DFT results

| Compound | Case | Method | Remark | Energy of the doublet relative to the quartet [kJ/mol] |
|---|---|---|---|---|
| gaseous Co(Me-amd)2 | Me-amd: N,N'-dimethylacetamidinato | ωB97M(2)//PBE0-D3(BJ) | a ground state's spin is unsure | -19.8 |
| gaseous ReCl4 | - | PBE0-D3(BJ)//ωB97X-D3(BJ) | strong spin-orbit coupling is left out | 22.9 |
| gaseous Co(iPr-amd)2 | iPr-amd: N,N'-diisopropylacetamidinate | r²SCAN-D4//PBE0-D3(BJ) | - | 37.5 |
| gaseous RhHF5 | - | PW6B95-D3(BJ)//ωB97X-D3(BJ) | the doublet is spin-contaminated, so the true gap may be twice this; a species has a lower, rearranged form | 49.9 |
| gaseous RhCl2 | - | PW6B95-D3(BJ)//ωB97X-D3(BJ) | the doublet is spin-contaminated, so the true gap may be twice this | 37.3 |
| gaseous Co(NH2NH)Cl | - | r²SCAN-D4//ωB97X-D3(BJ) | - | 15.0 |
| gaseous Ir(CH3CH(CH3)O)F5 | - | PBE0-D3(BJ)//ωB97X-D3(BJ) | the doublet is spin-contaminated, so the true gap may be twice this; strong spin-orbit coupling is left out | 35.9 |